First-principles data

Within transition-state theory on rev-vdW-DF2//r2SCAN+rVV10, the reaction O-SiH2I* + O3 → O-SiHI(OOOH)* (oxidant's insertion; following O-H* + SiH2I2 → O-SiH2I* + HI; the grafted Si is bonded to one O of the surface) on OH-terminated α-cristobalite SiO2(101), 4.9 single SiOH/nm² (1.63 nm² cell) (remark: not checked against measurements; its electronic state is in doubt; one determinant describes ozone poorly) is found to have a log10 of the rate constant of crossing the barrier in s⁻¹ (from the adsorbed state, 300 °C) of 10.4 and a log10 of the rate constant of crossing the barrier in s⁻¹ (from the adsorbed state, 400 °C) of 10.8.
Within transition-state theory on RPBE//r2SCAN+rVV10, the reaction AsH3(g) → AsH2* + H* (dissociative adsorption) at neighbouring atoms of two dimers in one row (bare Si and bare Si) on 2×1-reconstructed clean Si(001) (2.36 nm² cell) (remark: r2SCAN+rVV10 missed its lab check on barriers; a state with two lone dangling bonds may have a lower, spin-polarized form) is found to have a log10 of the rate constant of crossing the barrier in s⁻¹ (from the adsorbed state, 400 °C) of 11.0, a log10 of the rate constant of crossing the barrier in s⁻¹ (from the adsorbed state, 600 °C) of 11.3, a log10 of the rate constant of crossing the barrier in s⁻¹ (from the adsorbed state, 800 °C) of 11.5 and a log10 of the rate constant of crossing the barrier in s⁻¹ (from the adsorbed state, 1000 °C) of 11.7.
The reaction CH3* + H* → CH4(g) (recombinative desorption) at the two atoms of one dimer (Si-CH3 and Ge-H) on otherwise H-covered Si(001) with a (2×1) reconstruction (2.36 nm² cell) was studied in transition-state theory on HSE06-D3(BJ)//r2SCAN+rVV10 (remark: r2SCAN+rVV10 missed its lab check on barriers; a higher saddle may lie on the way; other bonds change too; the surface rearranged as it relaxed), where its log10 of the rate constant of crossing the barrier in s⁻¹ (400 °C) equals -5.4, its log10 of the rate constant of crossing the barrier in s⁻¹ (600 °C) equals -1.1, its log10 of the rate constant of crossing the barrier in s⁻¹ (800 °C) equals 1.7 and its log10 of the rate constant of crossing the barrier in s⁻¹ (1000 °C) equals 3.6.